PET-OMat-S (machine-learned potential) run on HfSeTe, tellurium-site bismuth (Bi_Te) in a sheet, 1 in 12 finished: substitution energy E_sub = 1.67 eV
PET-OMat-S (machine-learned potential) run on trigonal ordered Sn0.4Si0.6C in No. 156, carbon-site nitrogen (N_C) (site 5 of 5), 1 in 15 finished: substitution energy E_sub = -0.57 eV
LDA run on Pd2Se3S in P21, Te substituting for S, 1 in 4 (remark: doubtful: it includes the strain energy of another functional's geometry) finished: substitution energy E_sub = 0.37 eV
PBE run on trigonal hafnium tantalum niobium carbide (HfTaNbC3) in No. 164, hafnium-site titanium (Ti_Hf), 1 in 6 finished: substitution energy E_sub = 0.37 eV